With r2SCAN+D4, we obtain for CH4O2Se [P-1, no. 2] a calculated VBM–CBM gap of 4.08 eV.
Calculations on FeNbN2 [P63/mmc, no. 194] with r²SCAN yield a calculated VBM–CBM gap of 0.00 eV.
With HSE06, we obtain for B3O4NH2 [P1] a calculated VBM–CBM gap of 8.92 eV.
With r²SCAN, we obtain for DyGaSb2 [Cmcm] (remark: 4f levels left out) a calculated VBM–CBM gap of 0.00 eV.